Simulation summary

Ru₂NiPdSi₂ in P4/mmm was studied in PBEsol (remark: without LO-TO splitting), where its highest-frequency Γ mode without LO–TO splitting equals 374 cm-1.